formula & space group & theory & magnetization M [μ_B/atom] \\
\hline
RbKCuP (rubidium potassium copper phosphide) & Pnma, #62 & r2SCAN+rVV10 & 0.0 \\